Calculated properties

| compound | space group | case | theory | average nearest-neighbor distance [Å] | film thickness measured between the outermost atomic centers [Å] | minimum atomic pair distance r_min [Å] |
|---|---|---|---|---|---|---|
| monoclinic ordered Hf₀.₆Zr₀.₄ (001) | C2/m, No. 12 | film thickness 7.2 Å | PBE | 3.037 | 5.887 | 2.969 |